{"formula": "Hf3TiRh4As4", "sg": "P-43m", "xc": "DFT-LDA", "theoretical smallest direct gap [eV]": 0.567}
{"formula": "BeZn3S4", "sg": "I-42m", "xc": "GLLB-SC", "theoretical band gap [eV]": 4.52}
{"formula": "hexagonal Al₃PAs₂", "sg": "P6₃mc", "case": "-2% uniaxial strain parallel to [1-100]", "xc": "DFT (PBEsol)", "volume [Å³/atom]": 21.9}
{"formula": "Lu2InSe", "sg": "R-3m", "xc": "DFT (PBEsol)", "formation energy [eV/atom]": -1.01}
{"formula": "tetragonal Ba₃InO₄F", "sg": "I4/mcm", "xc": "SevenNet-l3i5 (machine-learned potential)", "formation energy [eV/atom]": -2.51}
{"formula": "cubic CaAgCu₄", "sg": "F-43m", "xc": "r2SCAN meta-GGA", "phonon-limited resistivity at 300 K [μΩ cm]": 10.2}
{"formula": "hexagonal CuSn", "sg": "P6/mmm", "xc": "MACE-MPA-0 (machine-learned potential)", "remark": "without LO-TO splitting", "highest zone-center phonon frequency [cm-1]": 188}
{"formula": "trigonal Na₆OS₂", "sg": "P-3m1", "xc": "DFT (PBEsol)", "lowest optical phonon at the zone centre (negative if imaginary) [cm⁻¹]": -81.25, "mean electronic relative permittivity": 3.973, "long-wavelength refractive index (mean over directions)": 1.993, "birefringence (extraordinary less ordinary index)": 0.009}
{"formula": "Ti2InN", "sg": "R-3m", "experimental value": "Ti2InN (hexagonal, P63/mmc): density 6.54 g/cm³ (X-ray density)", "xc": "r2SCAN meta-GGA", "density [g/cm³]": 6.501, "mean distance to the nearest neighbour [Å]": 2.317, "lattice constant a [Å]": 3.067, "lattice constant c [Å]": 21.12, "mean distance from the Ti site to its 3 nearest neighbours [Å]": 2.094}
{"formula": "cubic Pb₂AlNbO₆", "sg": "Fm-3m", "case": "[001], [110] shear strain component = +3.6%", "xc": "r2SCAN+rVV10", "energy relative to the unstrained cell [meV/atom]": 5.665, "shear stress [GPa]": 4.212}
{"formula": "PdPt2Bi2", "sg": "R-3m", "case": "-1% biaxial strain in the (0001) plane", "xc": "OFR2", "density of states within about 0.2 eV of the Fermi level [states/eV per atom]": 0.414, "energy relative to the unstrained cell [meV/atom]": 2.124, "mean in-plane stress, positive in tension [GPa]": -1.688}
{"formula": "tetragonal V₂In", "sg": "I4/mmm", "case": "+3% uniaxial strain parallel to [001]", "xc": "r2SCAN+rVV10", "volume [Å³/atom]": 15.9}
{"formula": "rhombohedral MgCaO₂", "sg": "R-3m", "case": "(0001) plane strained biaxially by -2.4%", "xc": "DFT-LDA", "volume [Å³/atom]": 10.6}
{"formula": "CuAl2PSe2", "sg": "I-4m2", "xc": "vdW-DF2", "theoretical band gap [eV]": 0.88}
{"formula": "tetragonal AgAuIn₂Se₄", "sg": "I-4", "xc": "HSE06 hybrid DFT", "volume [Å³/atom]": 27.9}
{"formula": "monoclinic sodium ozonide", "sg": "P2₁", "xc": "DFT (PBEsol)", "lowest optical phonon at the zone centre (negative if imaginary) [cm⁻¹]": 71.66}
{"formula": "tetragonal NdOs₂Al₂B", "sg": "P4/mmm", "xc": "TM", "remark": "doubtful: the cell isn't fully relaxed", "volume [Å³/atom]": 16.2}
{"formula": "tetragonal RhCo₃Zn₄", "sg": "P4/mmm", "case": "at the lattice parameters of RhPt₃Zn₄", "xc": "DFT (PBEsol)", "remark": "without LO-TO splitting", "highest zone-center phonon frequency [cm-1]": 202}
{"formula": "cubic ScAuZn₂", "sg": "Fm-3m", "xc": "r2SCAN meta-GGA", "volume [Å³/atom]": 16.0}
{"formula": "orthorhombic aluminium phosphate", "sg": "Cmmm", "case": "at the lattice parameters of AlAsO₄", "experimental value": "unstrained AlPO4 (phase not stated): optical gap 8.1 eV", "xc": "HSE06 hybrid DFT", "theoretical band gap [eV]": 3.76}
{"formula": "monoclinic Ba₃SrPt₂I₂", "sg": "Pm", "xc": "WC", "remark": "doubtful: it includes the strain energy of another functional's geometry", "formation energy [eV/atom]": -1.17}
{"formula": "rhombohedral MgCdZn₃S₅", "sg": "R3m", "xc": "r2SCAN meta-GGA", "mean electron effective mass [m_e]": 0.21}
{"formula": "chalcopyrite zinc silicon nitride", "case": "(110) plane strained biaxially by +2%", "xc": "r2SCAN meta-GGA", "strain normal to the (110) plane [%]": -1.133}
{"formula": "NbAuLi", "sg": "Cmme", "case": "at 3 GPa", "xc": "HISS", "density of states within about 0.2 eV of the Fermi level [states/eV per atom]": 0.309}